Calculated properties

compound, system, functional, remark, result
the CsCl-type RuAl(110) / 3 atomic planes of Ta-terminated rock-salt TaN(111) / CsCl-type RuAl(110) junction, "listed from the bottom up, matched at 8:12:8 surface cells, strained by up to 3%, each crystal's close-packed rows turned from the last one's by 7° then 7°", r²SCAN, an idealized interface, interlayer spacing (between the lower RuAl and the TaN) 2.27 Å; shortest Al-N distance (between the lower RuAl and the TaN) 3.70 Å; shortest Al-Ta distance (between the lower RuAl and the TaN) 2.76 Å; shortest Ru-N distance (between the lower RuAl and the TaN) 3.54 Å; shortest Ru-Ta distance (between the lower RuAl and the TaN) 2.48 Å
amorphous In2O3 (a-In2O3), "O atom (bonded to 4 In; 3.00 Å from the defect) at interstitial H (charge +1; as a hydroxyl; nearest metals In at 2.4 Å, In at 2.4 Å, In at 2.8 Å, In at 2.9 Å and In at 3.3 Å)", r²SCAN, "not checked against measurements; a learned potential made the glass; without the cell's charged background, about 0.2 eV higher per unit of positive charge; with the core hole its sign may differ", initial-state O 1s binding-energy shift (relative to its element's mean in the defect-free film) 0.03 eV; initial-state O 1s binding-energy shift (relative to the same atom without the defect) -0.04 eV